Simulation summary

crystal  symmetry  case  theory  electron affinity (EA) [eV]
bismuth sulphate (Bi2(SO4)3)  #15  (100) face, O termination above O, from the bulk band edges  r2SCAN  3.24
C4H20MnN4O18V6  P-1  (001) surface, ending in O (out of V2OH) over V, half a plane of O, O, OH, OH2, CH, V2H (out of V2OH) and CNH, from the bulk band edges  HSE06  5.61
ordered Cd0.75Zn0.25O  #31  (010) face, O termination above CdZnO, from the bulk band edges  r2SCAN  5.79
Sr3Pt2O6  C2/c  (001) surface, ending in O over SrPt, from the bulk band edges  HSE06  1.44